DFT results

[LC-ωPBE-D3(BJ)/SMD//B3LYP-D4] aqueous cleavage of the Si-O bond of Si(OPO(OH)2)(OSiH3)2-OSiH3 (a cluster model of SiO2) by acid hydrolysis with H3O⁺, 1 M etchant, 3 more waters treated explicitly, associative channel (remark: this method missed its lab check; probably too high, as the hydronium must stay beside the bond): Gibbs energy barrier at 25 °C (largest rise from the reactants or any minimum reached first) = 67.3 kJ/mol, log10 of the Eyring rate per bond in s⁻¹ (25 °C, 1 mol/L of etchant) = 1.0
[HSE06] diamond-cubic Ge, Co_Ge defect (remark: a charge may not be stable; a further charge may be stable; this method missed its lab check): lowest stable charge = -2 e
[ωB97M-V//ωB97X-D3(BJ)] gaseous CoCl(py), name: chloro(pyridine)cobalt (remark: not checked against measurements; a ground state's spin is unsure; spin-contaminated): adiabatic electron affinity = 0.97 eV
[RPBE//r2SCAN+rVV10] (110) surface of MgF2, reaction Mg* + NH3(g) → Mg(NH3)* at a top Mg atom (originally bonded to 5 F), 1.58 nm² supercell (remark: not checked against measurements): reaction energy of the ligand's uptake = -0.89 eV
[HSE06 on r2SCAN geometries] amorphous InGaZnO4 (cooled at 270 K/ps), Ga atom (bonded to 4 O at 1.84 to 1.92 Å), defect-free, quenched sample 8 (remark: such values missed their lab check; a learned potential made the glass; the sign means little, as η is near 1): quadrupole coupling C_Q of ⁷¹Ga = -10.8 MHz
[LDA] polar orthorhombic (Pca21) HfO2 with Y on 3.12% of the cation sites and Ta on 3.12% of the cation sites, stress-free, one quasi-random Hf30YTaO64 cell: mean static permittivity (at fixed strain) = 21.4, static permittivity along the long axis a (at fixed strain) = 19.3, static permittivity along b (at fixed strain) = 23.7, static permittivity along the polar axis c (at fixed strain) = 21.2
[HSE06 on r2SCAN geometries] additional cobalt atom in an amorphous SiOCN matrix containing 11% hydrogen, EF − E_VBM = Eg/2 (remark: not checked against measurements; the glass is a bond-switching model): most stable charge state = 0.00 e
[HSE06] α-BeO, Cl_O defect: distance from the Cl atom to its nearest neighbour, Be (charge -1) = 1.95 Å, displacement of the Cl atom from the lattice site (charge -1) = 0.04 Å
[B2GP-PLYP-D3(BJ)//ωB97X-D3(BJ)] gaseous WF(NH2), name: amidofluorotungsten (remark: not checked against measurements; a ground state's spin is unsure): vertical ionization energy = 7.60 eV, adiabatic ionization energy = 7.47 eV, vertical electron affinity = 0.17 eV, adiabatic electron affinity = 0.80 eV
[rev-vdW-DF2] COOH on the (110) surface of molybdenum precovered with 10.7 oxygen atoms per nm², supercell area of 1.12 nm² (remark: this method missed its lab check on clean surfaces; the layer has a lower arrangement that the search missed): formation energy (against H2O(g), CH4(g) and H2(g)) = 0.66 eV, change in adsorption energy from the clean surface (positive if weaker) = 0.10 eV
[HISS + one-dimensional multiphonon theory with HSE06 coupling] monoclinic HfO2 (P21/c), Nb on Hf's site next to a vacancy of O, on the O site with 3 Hf neighbours at a mean 2.08 Å, net spin 0 μB at charge +3 and 1 μB at charge +2 (remark: the pair isn't bound at some charges; from an extrapolated curve; other routes probably dominate; such values missed their lab check badly, and real capture can be far faster): direct multiphonon capture cross-section at 300 K (electron capture at charge +3) = 7.1e-21 cm²
[transition-state theory on rev-vdW-DF2//r2SCAN+rVV10] clean Ru(0001), (ethylcyclopentadienyl)(pyrrolyl)ruthenium adsorbed on a full inhibitor layer of acetylacetone (enol) (bound by Hacac → C5H7O2* + ½ H2; 2.5 per nm²), less one molecule per cell,, surface cell area 1.57 nm² (remark: not checked against measurements; with estimated vibrations): Arrhenius activation energy of molecular desorption (250 °C) = 1.17 eV, log10 of the rate constant of molecular desorption in s⁻¹ (150 °C) = 4.2, log10 of the rate constant of molecular desorption in s⁻¹ (250 °C) = 6.9, log10 of the rate constant of molecular desorption in s⁻¹ (350 °C) = 8.7
[HSE06 on r2SCAN geometries] InAs (F-43m), H_i at a (110) anti-phase boundary (APB), translated along the interface relative to the ideal geometry, total charge +1 (remark: not checked against measurements): segregation energy (on the lowest site in the fault, negative if bound) = -0.545 eV
[HSE06-D3(BJ)//r2SCAN+rVV10] H-covered Si(110) with one adatom bound to each topmost Si, etch step (*Si)SiF3 + HF(g) + HF(g) → *SiH + HF(g) + SiF4(g) (HF breaking the last Si-Si back bond, with a second HF as the proton's relay; once the site has reacted with 2 HF), cell area 1.25 nm² (remark: not checked against measurements; may include the relief of strain in an etched pit): reaction energy (from the separated reactants to the separated products) = -2.38 eV, reaction energy (from the separated reactants to the adsorbed products, before desorption) = -2.83 eV, desorption energy of both gaseous products = 0.45 eV
[r2SCAN ΔSCF on r2SCAN+rVV10 geometries] bare Cu(111), Cl atom (bonded to As, and to Cu of the surface) of intact adsorbed AsCl3, coverage 1.14 per nm² (remark: its lab check passed, but had no case like this; at best metastable, as a reacted form is lower): core-level Cl 2p3/2 binding energy (from the Fermi level, calibrated to one measured line) = 198.35 eV
[PBEsol on r2SCAN geometries] amorphous Al2O3 between TaN(001) electrodes with 4.8 more O per nm², model's 9 Ta atoms bonded to six N and one Ta in the electrode in a stack (remark: atoms' shifts narrowly missed their lab check; one small model of the interface; the stack has a lower, rebuilt form): mean initial-state Ta 4f binding-energy shift (relative to the mean line inside the electrode) = -0.24 eV, lowest initial-state Ta 4f binding-energy shift (relative to the mean line inside the electrode) = -0.41 eV, highest initial-state Ta 4f binding-energy shift (relative to the mean line inside the electrode) = -0.04 eV
[r2SCAN ΔSCF on r2SCAN+rVV10 geometries] pristine NiAl (110) facet, surface Al atom (bonded to 6 Ni and 3 Al, and to O of the adsorbate; 0.2 Å above the adsorbate-free surface's top heavy atom) beside intact adsorbed MoOCl4, adsorbed at an areal density of 1.08/nm² (remark: its lab check passed, but had no case like this; may be in another magnetic state; its calibration, in a metal, may not carry over; at best metastable, as a reacted form is lower): core-level Al 2p3/2 binding energy (from the Fermi level, calibrated to one measured line) = 72.76 eV
[transition-state theory on ωB97M-V//r2SCAN+rVV10] SiOCH, modeled as methylated amorphous SiO2 with 2.8 Si-CH3 and 1.4 OH per nm², reaction O-H* + Ru(PhEt)(Et-chd) → O-Ru(PhEt)(Et-chd·H)* (Ru(PhEt)(Et-chd) = (1-ethyl-1,4-cyclohexadiene)(ethylbenzene)ruthenium) at a full inhibitor layer of bis(dimethylamino)dimethylsilane (bound by SiMe2(NMe2)2 + H* → SiC4H12N* + C2H7N; 0.7 per nm²), 1.45 nm² surface unit cell, gas-phase pressure of 10 Pa (remark: not checked against measurements; one patch of a glass that a learned potential made; the slab may have a lower form; with estimated vibrations): Arrhenius activation energy of the reaction from the adsorbed state (250 °C) = 1.83 eV, log10 of the rate constant of the reaction from the adsorbed state in s⁻¹ (250 °C) = -5.0, log10 of the reverse rate constant in s⁻¹ (250 °C) = 2.3, log10 of the forward rate per site in s⁻¹, ignoring the reverse reaction (250 °C) = -13.0
[r2SCAN ΔSCF on r2SCAN+rVV10 geometries] clean Al(111), Si atom (in Cl3Si; bonded to 3 Cl, and to Al of the surface) of reacted SiCl4 (split into Cl3Si (on Al) and Cl (on Al)), adsorbed at an areal density of 0.91/nm² (remark: its lab check passed, but had no case like this; other products may be lower): core-level Si 2p3/2 binding energy (from the Fermi level, calibrated to one measured line) = 101.69 eV
[r2SCAN + Kubo-Greenwood on PBEsol geometries] YAl (Cmcm), randomly distributed substitutional Y on Al sites, 12% of Al sites, equivalent to 6.2 per 100 total lattice sites, no thermal vibrations, isotropic average (remark: not checked against measurements; even the perfect host changes shape in PBEsol, so it may not keep this structure; a cell changed shape, which a film might not allow): residual resistivity = 164 μΩ cm, residual resistivity per defect concentration = 26 μΩ cm per % of sites
[scalar-relativistic r2SCAN] isolated neutral Mo–Au diatomic system, lowest electronic state found, interaction energy divided by the bare nuclear Coulomb repulsion (remark: not checked against measurements): screening function (1.4 Å apart) = 0.00123, screening function (1.5 Å apart) = 0.000849, screening function (1.6 Å apart) = 0.000563, screening function (1.8 Å apart) = 0.000208, screening function (2 Å apart) = 2.42e-05, screening function (2.2 Å apart) = -6.76e-05
[scalar-relativistic ωB97M-V] an isolated pair of neutral N and Kr atoms, lowest electronic state found, relative to the separate atoms (remark: not checked against measurements): interaction energy (0.125 Å apart) = 11778.9 eV, interaction energy (0.15 Å apart) = 8482.5 eV, interaction energy (0.2 Å apart) = 4896.2 eV, interaction energy (0.25 Å apart) = 3158.6 eV, interaction energy (0.3 Å apart) = 2132.2 eV, interaction energy (0.35 Å apart) = 1461.2 eV
[r2SCAN] wurtzite AlN (P63mc), N_i defect, charge +1, Cs symmetry, atom: the defect's N, with 1 N and 2 Al as neighbours: single-atom (Einstein) wavenumber (stiffest axis, with all other atoms held) = 1108 cm-1, single-atom (Einstein) wavenumber (middle axis, with all other atoms held) = 621 cm-1, single-atom (Einstein) wavenumber (softest axis, with all other atoms held) = 274 cm-1
[r2SCAN + defect scattering theory] LuSi (Cmcm) (remark: not checked against measurements): residual resistivity per at.% of excess Lu (dilute limit, with Si vacancy as the compensating defect) = 122 μΩ cm